First-principles data

[PBEsol] layered perovskite distrontium ruthenate, (100) surface plane, 7.7 Å thin film: electron work function = 3.1 eV
[PET-OMAD-S (machine-learned potential)] HfCuZn (P6̄2m, hexagonal): elastic constant C44 = 89.93 GPa, ν_H = 0.328, isotropic aggregate V_P = 4.184 km/s, aggregate shear-wave velocity V_S = 2.118 km/s, Debye temperature (elastic) = 284.5 K